First-principles data

Calculations on electrons in Bi₄Nb₂O₁₁ (space group P1̄) with r²SCAN + SOC yield a peak thermoelectric power factor per relaxation time at 300 K of 8.4 ×10¹⁰ W/(m K² s), a peak thermoelectric power factor per relaxation time at 600 K of 12 ×10¹⁰ W/(m K² s) and a peak thermoelectric power factor per relaxation time at 900 K of 12 ×10¹⁰ W/(m K² s).
Calculations on ordered In₀.₂₅Al₀.₇₅As (space group P4̄3m) with DFT-r2SCAN yield an average linear thermal expansion coefficient at 300 K of 4.9 ppm/K, a mean CLTE, 300 K to 1000 K of 5.6 ppm/K, a full-QHA average linear expansion coefficient α at 300 K of 5.0 ppm/K, a mean Gruneisen coefficient γ(300 K) of 0.67, an isochoric temperature derivative of pressure at 300 K of 1.0 MPa/K and a relative volume increase due to zero-point motion of 0.41 % of volume.
Calculations on Sr₃CaMn₂O₈ (space group P4mm) with r²SCAN+U yield a magnetic moment of 0.0 μB per atom.
Calculations on BaSc₂F₈ (space group C2) with DFT-r2SCAN (remark: signs depend on the cell's orientation) yield an ionic contribution to the clamped EO tensor element r43 of 2.16 pm/V, an ionic contribution to the clamped EO tensor element r22 of -1.95 pm/V, an ionic contribution to the clamped EO tensor element r41 of -1.06 pm/V, an ionic contribution to the clamped EO tensor element r32 of 0.86 pm/V, an ionic contribution to the clamped EO tensor element r52 of -0.51 pm/V and an ionic contribution to the clamped EO tensor element r12 of 0.59 pm/V.
Calculations on Sr₄Bi₂O (space group I4mm) with r²SCAN+rVV10 yield an average on-site force constant of Sr of 70 N/m, an average on-site force constant of Bi of 68 N/m and an average on-site force constant of O of 80 N/m.
With r²SCAN + SOC, we obtain for electrons in C₆H₁₂MgO₁₄P₂ (space group P1̄) a thermoelectric power at 300 K and a carrier density of 1e+18 cm⁻³ of -679 μV K⁻¹, a thermoelectric power at 300 K and a carrier density of 1e+19 cm⁻³ of -481 μV K⁻¹, a thermoelectric power at 300 K and a carrier density of 1e+20 cm⁻³ of -282 μV K⁻¹ and a thermoelectric power at 300 K and a carrier density of 1e+21 cm⁻³ of -83 μV K⁻¹.
Calculations on RuS₂ (space group Pnnm) (at 600 K) with DFT-r2SCAN yield a 50% thermal conductivity accumulation frequency of 122 1/cm and a 90% thermal conductivity accumulation frequency of 272 1/cm.
With DFT-r2SCAN, we obtain for NaCdPO₄ (space group Pnma) a Fröhlich α (electrons) of 2.36, an electron polaron stabilization energy of 134 meV, a polaron-renormalized electron effective mass of 0.71 m₀ and a ⟨ħω_LO⟩ of 55 meV.